Simulation summary

[PBEsol ΔSCF on r2SCAN+rVV10 geometries] gaseous toluene, C atom (bonded to H and 2 C; the 3rd highest in binding energy of 3 such; one of 2 alike), isolated, in vacuum: C 1s CEBE (vs. vacuum, calibrated to one measured line) = 290.12 eV, C 1s XPS peak shift in binding energy, referenced to C with 4 bonded H neighbours in CH4 vapour = -0.72 eV
[transition-state theory on r2SCAN+rVV10] amorphous Si3N4 with 4.3 NH2 and 4.3 NH per nm², dicarbonyl(cyclopentadienyl)cobalt adsorbed, 1.16 nm² cell, gas at 10 Pa (remark: not checked against measurements; one patch of a glass that a learned potential made; the slab has a lower form): log10 θ_eq of the intact molecule at 250 °C, neglecting reactions = -6.6